At the HSE06 level, LiPd2Zn (space group Fm-3m) shows a ΔH_f of -0.7 eV per atom.
According to WC, Hf2CoIn (space group P4/mmm) (remark: doubtful: it includes the strain energy of another functional's geometry) has a ΔH_f of -0.3 eV per atom.
According to PET-OMat-S (machine-learned potential), MnFe7B8 (space group Cm) has a ΔH_f of -0.4 eV per atom.
According to r2SCAN, Ti7Cu (space group I4/mmm) has a ΔH_f of 0.0 eV per atom.
According to r2SCAN, Fe5Si (space group C2/m) (ferromagnetic) has a ΔH_f of -0.1 eV per atom.
According to rVV10, C6H4O4 (space group P21/c) has a ΔH_f of -0.3 eV per atom.
At the AM05 level, CsAlSe2 (space group C2/c) shows a ΔH_f of -1.2 eV per atom.
According to r2SCAN, SrZn2YTe4 (space group P2/m) has a ΔH_f of -1.0 eV per atom.